Computed values

With r2SCAN+rVV10, we obtain for CuV₂Se₆ [C2/m, #12] an avg. NN distance at the V site (7 neighbors) of 2.528 angstrom.